Computed values

Within r2SCAN meta-GGA, the Al_Zn defect in ZnBi2MnO6 in R3, no. 146 (1 of 4 replaced) is found to have an energy of substitution of -3.65 eV.
the (100) Pb3Sn2SeTe4 surface in I4/mmm, no. 139 (slab thickness = 4.5 Å) was studied in r2SCAN meta-GGA, where its mean nearest-neighbour distance equals 2.962 Å, its separation of the film's two opposite outermost atomic planes equals 4.020 Å and its shortest interatomic distance equals 2.843 Å.